PBEsol predicts that ordered MnSe0.5Te0.5 (P3m1) (remark: not the ground state) has an elastic constant C13 of 33.36 GPa, an elastic constant C33 of 64.51 GPa, an elastic constant C44 of 9.75 GPa, a largest spin moment on one atom of 4.388 μB, a Poisson's ratio (Hill average) of 0.382 and a longitudinal speed of sound in a polycrystal of 3.410 km/s.
N12 gives C6H5N3OSe (P2_1) (at 6 GPa) a theoretical band gap of 2.07 eV.
PBEsol predicts that Ca2ScBiO6 (Fm-3m) has a theoretical smallest direct gap of 2.401 eV.
PBEsol gives Sr2CuO2I (R-3m) a formation energy of -2.05 eV per atom.
PET-OMAD-S (machine-learned potential) predicts that ScTaZn4 (P6_3mc) has an elastic constant C44 of 58.08 GPa, a Poisson's ratio (Hill average) of 0.282, a longitudinal speed of sound in a polycrystal of 4.720 km/s, a transverse speed of sound in a polycrystal of 2.602 km/s and an elastic Debye temperature of 349.2 K.
HSE06 predicts that Mg4HgPbSe4Te2 (Cm) ((010) plane strained biaxially by -1.5%) has a theoretical smallest direct gap of 2.112 eV, an energy relative to the unstrained cell of 1.734 meV/atom and a mean in-plane stress, positive in tension of -0.595 GPa.
r2SCAN+rVV10 predicts that VRh7 (P-6m2) has a volume of 13.5 Å³ per atom.
PET-OMat-S (machine-learned potential) predicts that MnRu3Ga4 (P4/mmm) has an elastic constant C44 of 68.34 GPa, a Poisson's ratio (Hill average) of 0.312, a longitudinal speed of sound in a polycrystal of 4.957 km/s, a transverse speed of sound in a polycrystal of 2.594 km/s and an elastic Debye temperature of 358.3 K.
HSE12s predicts that TaPd6Sb (P4/mmm) has a density of states within about 0.2 eV of the Fermi level of 0.485 states/eV per atom, a shear modulus (Hill average) of 51.57 GPa, a Young's modulus (Hill average) of 141.3 GPa, an elastic constant C11 of 251.5 GPa, an elastic constant C12 of 158.6 GPa and an elastic constant C13 of 144.2 GPa.
DD-RSH-CAM predicts that K2CdCl2Br2 (I4/mmm) has a theoretical band gap of 5.76 eV.
B3LYP gives AlNbO4 (P2/c) a theoretical band gap of 5.07 eV.
EV93 predicts that Sr4WSnO8 (P4/mmm) (+4.5% uniaxial strain along [100], other dimensions held) has a theoretical band gap of 0.00 eV.